DFT results

compound & symmetry & theory & ΔH_f [eV per atom] \\
\hline
Ca5MgCu4 & C2/m & DFT-r2SCAN & 0.0 \\